{"formula": "Cu segregated at the Σ5 (310)[001] symmetric tilt grain boundary in fcc Al", "case": "most stable interstitial site, one solute atom per 1.01 nm²", "xc": "r²SCAN", "remark": "this method missed its lab check", "segregation energy from a substitutional site in bulk Al (negative if bound) [eV]": -0.45}